Simulation summary

## monoclinic CuAl3Ti (Cm, no. 8)
DFT-r2SCAN results
remark: doubtful: it includes the strain energy of another functional's geometry
mixing energy relative to TiCu4 and TiAl4 in the I4/m structure: 10.33 meV per atom